an MFM capacitor at V = 0 (film: Pca21 Hf0.5Zr0.5O2 (111), both electrodes: Ru (0001)) (6 cation planes thick, ordered alloy, hcp Ru strained to fit the film, abrupt single-domain model, polarization counted from cubic fluorite, with Sc in place of all the outermost cations and 1/2 O removed for each outermost cation at its top interface, polarized toward the top interface, at the interface that the polarization points toward) was studied in r2SCAN+rVV10 (remark: not checked against measurements), where its areal number density of film O to electrode Ru contacts equals 6.6 per nm², its closest O(film)···Ru(electrode) contact equals 2.13 Å, its ⟨d⟩ of O(film)–Ru(electrode) contacts equals 2.18 Å, its areal number density of film Sc to electrode Ru contacts equals 28.7 per nm², its closest Sc(film)···Ru(electrode) contact equals 2.86 Å and its ⟨d⟩ of Sc(film)–Ru(electrode) contacts equals 3.20 Å.